PBEsol predicts that AlIn₂ (Fddd) has a density of states N(E) averaged over approximately EF ± 0.4 eV of 0.446 states/eV per atom.

PBEsol gives Zn substituting for Ir in A15 V3Ir (Pm-3n) (1 in 8) a density of states N(E) averaged over approximately EF ± 0.4 eV of 0.873 states/eV per atom.

vdW-DF2 predicts that tungsten on a lattice site (11-fold site) in ω-Ti (1 in every 48 substituted) has a density of states N(E) averaged over approximately EF ± 0.4 eV of 1.274 states/eV per atom.

rVV10 predicts that a neutral selenium vacancy (site 1 of 2) in Pd₃Se₄ (R-3m) (calculated in a cell of 28 atoms) has a density of states N(E) averaged over approximately EF ± 0.4 eV of 0.544 states/eV per atom.

r2SCAN+rVV10 predicts that Re₂Mo₂S₅Te₃ (Pm) has a density of states N(E) averaged over approximately EF ± 0.4 eV of 0.401 states/eV per atom.

r2SCAN gives Y2ScAs2 (P4/mbm) a density of states N(E) averaged over approximately EF ± 0.4 eV of 0.682 states/eV per atom.

HSE12s gives Co4Fe3Ni (P-4m2) a density of states N(E) averaged over approximately EF ± 0.4 eV of 0.414 states/eV per atom, a spin polarization near the Fermi level of -51.35 % and a highest spin magnetic moment among all atomic sites of 3.315 μB.

PBEsol predicts that tin replacing gallium in Ga₂ScY₂ (P4/mbm) (1 in every 12 substituted) has a density of states N(E) averaged over approximately EF ± 0.4 eV of 0.969 states/eV per atom.

N12 predicts that neutral interstitial copper in CoCr₄InSe₈ (F-43m) (calculated in a cell of 28 atoms) has a density of states N(E) averaged over approximately EF ± 0.4 eV of 0.492 states/eV per atom, a spin polarization near the Fermi level of 44.16 %, a total spin magnetic moment of the cell of 20.12 μB and a highest spin magnetic moment among all atomic sites of 2.839 μB.

PBEsol predicts that antimony replacing cobalt in C15 Co₂Ti (Fd-3m) (1 in every 16 substituted) has a density of states N(E) averaged over approximately EF ± 0.4 eV of 1.379 states/eV per atom.

r2SCAN gives a neutral Ni vacancy in Fe3PtNi4 (I4/mmm) (32-atom cell) a density of states N(E) averaged over approximately EF ± 0.4 eV of 0.585 states/eV per atom, a spin polarization near the Fermi level of -52.96 %, a total spin magnetic moment of the cell of 49.49 μB and a highest spin magnetic moment among all atomic sites of 3.204 μB.

r2SCAN+SOC gives tin replacing iridium in Cu3Au-type Ir₃Nb (1 in every 24 substituted) a density of states N(E) averaged over approximately EF ± 0.4 eV of 0.390 states/eV per atom.

HSE06 gives V₃C₂ (Cmcm) a density of states N(E) averaged over approximately EF ± 0.4 eV of 0.333 states/eV per atom.

HSE12s predicts that neutral antisite titanium on the tungsten sublattice (site 2 of 2) in TiW₂Si₂C₅ (R3m) (calculated in a cell of 40 atoms) has a density of states N(E) averaged over approximately EF ± 0.4 eV of 0.259 states/eV per atom.

OFR2 predicts that Pd substituting for Fe in FeIr3 (P4/mmm) (1 in 8) has a density of states N(E) averaged over approximately EF ± 0.4 eV of 1.037 states/eV per atom, a spin polarization near the Fermi level of 4.69 % and a highest spin magnetic moment among all atomic sites of 2.702 μB.

HSE06 predicts that vanadium replacing zirconium (6-fold site) in Al₂W₃Zr₃C₄ (P-3m1) (1 in every 12 substituted) has a density of states N(E) averaged over approximately EF ± 0.4 eV of 0.302 states/eV per atom.

PBEsol gives a neutral platinum vacancy in BiPt₂Sb (P-6m2) (calculated in a cell of 32 atoms) a density of states N(E) averaged over approximately EF ± 0.4 eV of 0.498 states/eV per atom.

r2SCAN predicts that cadmium replacing cobalt in Heusler Co₂FeGe (1 in every 16 substituted) has a density of states N(E) averaged over approximately EF ± 0.4 eV of 0.313 states/eV per atom, a spin polarization near the Fermi level of -5.33 %, a total spin magnetic moment of the cell of 47 μB and a highest spin magnetic moment among all atomic sites of 3.173 μB.

r2SCAN+SOC predicts that Pd₃Te (I-4) has a density of states N(E) averaged over approximately EF ± 0.4 eV of 0.410 states/eV per atom.

r2SCAN gives bromine replacing selenium (site 1 of 3) in ZrHfSe₃Te (P-3m1) (1 in every 18 substituted) a density of states N(E) averaged over approximately EF ± 0.4 eV of 0.266 states/eV per atom.

vdW-DF-cx predicts that Mo₂WTaS₈ (Pm) has a density of states N(E) averaged over approximately EF ± 0.4 eV of 0.249 states/eV per atom.

HSE06 predicts that InAlAu₁₂Pd₂ (Cmmm) has a density of states N(E) averaged over approximately EF ± 0.4 eV of 0.265 states/eV per atom and a ΔE_mix vs. I4/mmm PdAu₆In and I4/mmm PdAu₆Al of 5.905 meV atom⁻¹.

r2SCAN gives palladium replacing platinum (next to 4 Mn, 6 Ni and 2 Pt) in Ni₄Pt₂FeMn (Pmm2) (1 in every 8 substituted) a density of states N(E) averaged over approximately EF ± 0.4 eV of 0.500 states/eV per atom, a spin polarization near the Fermi level of -37.00 %, a total spin magnetic moment of the cell of 42.79 μB and a highest spin magnetic moment among all atomic sites of 3.927 μB.

r2SCAN+D3(BJ) gives neutral interstitial hydrogen in Ir₃Sc₅ (P6₃/mcm) (calculated in a cell of 32 atoms) a density of states N(E) averaged over approximately EF ± 0.4 eV of 0.713 states/eV per atom.